tetragonal Ag₂TlAlS₄ [I4̄]; OFR2; computed band-gap energy: 0.57 eV
(110)-oriented tetragonal Ti₃FeRh₂ surface [P4/mmm], slab thickness = 6.2 Å; HSE06 hybrid DFT; computed band-gap energy: 0.00 eV
trigonal Nb₃TeCl₇ [P3̄m1], 2D sheet, 2 layers thick; vdW-DF2; computed band-gap energy: 0.76 eV
Mg₃Sc₃Pd₂Au, thin film exposing the (101̄0) face, approximately 12 Å thick, indexed in the ordered unit cell, with In on the outermost Mg sites; optB86b-vdW; computed band-gap energy: 0.00 eV